Computed values

freestanding AlN thin film with (0001) orientation and 7 cation layers derived from the wurtzite structure (P63mc), 2×2 slab, 3 OH⁻ on the positive face and 3 H⁺ on the negative face, 1 Ga on the Al sublattice of the middle layers per 33 Å² cell
functional: r2SCAN on r2SCAN+rVV10 geometries
remark: not checked against measurements; sensitive to the arrangement of H; its sign can depend on which middle layer the dopants took
change on doping in the vacuum-level step (polarization's positive face minus polarization's negative face): -0.08 eV

unsupported 6-cation-layer HfO2 (101) slab cleaved from the tetragonal P42/nmc phase, indexed on a 3.6 × 3.6 × 5.2 Å cell, with 2 H2O taken up on each face, doped with 2 Y for Hf and 1 O vacancy per 45 Å² cell, dopants in the second cation layer at the face with the lower vacuum level before doping
functional: r2SCAN on r2SCAN+rVV10 geometries
remark: not checked against measurements; sensitive to the arrangement of H
change on doping in the vacuum-level step (face with the higher vacuum level before doping minus face with the lower vacuum level before doping): 1.30 eV

Pca2_1 Hf0.5Zr0.5O2 (111) slab in vacuum (6 cation layers), polar axis c, Hf and Zr in alternate planes, with 1 × (OH⁻ added on the positive face and H⁺ added on the negative face), doped with 1 La for Hf and 1 interstitial H per 45 Å² cell, dopants in the outermost cation layer at the polarization's negative face
functional: r2SCAN+rVV10
remark: not checked against measurements; sensitive to the arrangement of H
change on doping in the vacuum-level step (polarization's positive face minus polarization's negative face): 1.01 eV

Pca2_1 ZrO2 (001) slab in vacuum (6 cation layers), polar axis c, 1×2 cell, with 2 × (OH⁻ added on the positive face and H⁺ added on the negative face), doped with 1 Y for Zr and 1 interstitial H per 53 Å² cell, dopants in the middle layers
functional: LDA on r2SCAN+rVV10 geometries
remark: not checked against measurements; sensitive to the arrangement of H; its sign can depend on which middle layer the dopants took
change on doping in the vacuum-level step (polarization's positive face minus polarization's negative face): -0.06 eV

a free-standing (111) film of 6 cation layers cut from polar orthorhombic (Pca21) ZrO2, polar axis c, with 1 × (OH⁻ added on the positive face and H⁺ added on the negative face), doped with 2 La for Zr and 1 O vacancy per 46 Å² cell, dopants in the outermost cation layer at the polarization's positive face
functional: LDA on r2SCAN+rVV10 geometries
remark: not checked against measurements; sensitive to the arrangement of H
change on doping in the vacuum-level step (polarization's positive face minus polarization's negative face): -1.18 eV

Pca2_1 Hf0.5Zr0.5O2 (001) slab in vacuum (6 cation layers), polar axis c, Hf and Zr in alternate planes, 1×2 cell, with 2 × (OH⁻ added on the positive face and H⁺ added on the negative face), doped with 1 Ta for Hf and 1 N for O per 53 Å² cell, dopants in the outermost cation layer at the polarization's negative face
functional: r2SCAN+rVV10
remark: not checked against measurements; sensitive to the arrangement of H
change on doping in the vacuum-level step (polarization's positive face minus polarization's negative face): -1.04 eV

Pca2_1 ZrO2 (001) slab in vacuum (6 cation layers), polar axis along c, 1×2 supercell, positive face with 2 added OH⁻ and negative face with 2 added H⁺, 1 substitutional Ce on Zr per 53 Å² cell, dopants in the middle layers
functional: PBEsol on r2SCAN+rVV10 geometries
remark: not checked against measurements; sensitive to the arrangement of H; its sign can depend on which middle layer the dopants took
change on doping in the vacuum-level step (polarization's positive face minus polarization's negative face): 0.20 eV

Pca2_1 HfO2 (111) slab in vacuum (6 cation layers), polar axis c, with 1 × (OH⁻ added on the positive face and H⁺ added on the negative face), doped with 2 N for O and 1 O vacancy per 45 Å² cell, dopants in the middle layers
functional: PBEsol on r2SCAN+rVV10 geometries
remark: not checked against measurements; the doped film is only metastable; sensitive to the arrangement of H; its sign can depend on which middle layer the dopants took
change on doping in the vacuum-level step (polarization's positive face minus polarization's negative face): 0.10 eV

freestanding GaN thin film with (0001) orientation and 7 cation layers derived from the wurtzite structure (P63mc), 2 × 2, OH⁻ and H⁺ adsorbed on the positive and negative faces respectively, 3 of each per cell, 1 Y for Ga per 35 Å² cell in the outermost cation layer on the negative side
functional: r2SCAN on r2SCAN+rVV10 geometries
remark: not checked against measurements; sensitive to the arrangement of H
change on doping in the vacuum-level step (polarization's positive face minus polarization's negative face): -0.33 eV

unsupported (-111) nanosheet comprising 6 cationic layers of m-ZrO2 (P21/c), with 2 H2O taken up on each face, doped with 1 Ti for Zr per 44 Å² cell, dopants in the second cation layer
functional: LDA on r2SCAN+rVV10 geometries
remark: not checked against measurements; sensitive to the arrangement of H
change on doping in the vacuum-level step (face near the dopants minus far face): 0.19 eV

Pca2_1 ZrO2 (111) slab in vacuum (6 cation layers), polar axis c, with 1 × (OH⁻ added on the positive face and H⁺ added on the negative face), doped with 2 N for O and 1 O vacancy per 46 Å² cell, dopants in the middle layers
functional: r2SCAN on r2SCAN+rVV10 geometries
remark: not checked against measurements; the doped film is only metastable; sensitive to the arrangement of H; its sign can depend on which middle layer the dopants took
change on doping in the vacuum-level step (polarization's positive face minus polarization's negative face): 0.16 eV

Pca2_1 HfO2 (111) slab in vacuum (6 cation layers), polar axis c, with 1 × (OH⁻ added on the positive face and H⁺ added on the negative face), doped with 1 La for Hf and 1 interstitial H per 45 Å² cell, dopants in the middle layers
functional: r2SCAN on r2SCAN+rVV10 geometries
remark: not checked against measurements; sensitive to the arrangement of H; its sign can depend on which middle layer the dopants took
change on doping in the vacuum-level step (polarization's positive face minus polarization's negative face): -0.20 eV

Pca2_1 Hf0.5Zr0.5O2 (001) slab in vacuum (6 cation layers), P ∥ c, Hf/Zr layer-ordered, 1×2 supercell, passivated by 2 OH⁻ on the +P face and 2 H⁺ on the −P face, 1 Zn_Hf + 1 V_O per 53 Å², dopants in the top cation layer of the −P face
functional: LDA on r2SCAN+rVV10 geometries
remark: not checked against measurements; includes a lasting rearrangement of the host; sensitive to the arrangement of H
change on doping in the vacuum-level step (polarization's positive face minus polarization's negative face): -0.87 eV

unsupported 6-cation-layer Hf0.5Zr0.5O2 (101) slab cleaved from the tetragonal P42/nmc phase, indexed on a 3.6 × 3.6 × 5.2 Å cell, Hf and Zr in alternate planes, with 2 H2O taken up on each face, doped with 1 Si for Hf per 45 Å² cell, dopants in the second cation layer at the face with the higher vacuum level before doping
functional: LDA on r2SCAN+rVV10 geometries
remark: not checked against measurements; sensitive to the arrangement of H
change on doping in the vacuum-level step (face with the higher vacuum level before doping minus face with the lower vacuum level before doping): 0.00 eV

a free-standing (101) film of 6 cation layers cut from tetragonal (P42/nmc) Hf0.5Zr0.5O2, indexed on a 3.6 × 3.6 × 5.2 Å cell, Hf and Zr in alternate planes, with 2 H2O taken up on each face, doped with 1 Sr for Hf and 1 O vacancy per 45 Å² cell, dopants in the outermost cation layer at the face with the higher vacuum level before doping
functional: PBEsol on r2SCAN+rVV10 geometries
remark: not checked against measurements; sensitive to the arrangement of H
change on doping in the vacuum-level step (face with the higher vacuum level before doping minus face with the lower vacuum level before doping): -1.58 eV

a free-standing (001) film of 6 cation layers cut from polar orthorhombic (Pca21) Hf0.5Zr0.5O2, polar axis c, Hf and Zr in alternate planes, 1×2 cell, with 2 × (OH⁻ added on the positive face and H⁺ added on the negative face), doped with 2 Nd for Hf and 1 O vacancy per 53 Å² cell, dopants in the outermost cation layer at the polarization's negative face
functional: LDA on r2SCAN+rVV10 geometries
remark: not checked against measurements; sensitive to the arrangement of H
change on doping in the vacuum-level step (polarization's positive face minus polarization's negative face): 0.39 eV

Pca2_1 Hf0.5Zr0.5O2 (111) slab in vacuum (6 cation layers), polar axis c, Hf and Zr in alternate planes, with 1 × (OH⁻ added on the positive face and H⁺ added on the negative face), doped with 1 Ti for Hf per 45 Å² cell, dopants in the middle layers
functional: r2SCAN+rVV10
remark: not checked against measurements; sensitive to the arrangement of H; its sign can depend on which middle layer the dopants took
change on doping in the vacuum-level step (polarization's positive face minus polarization's negative face): -0.06 eV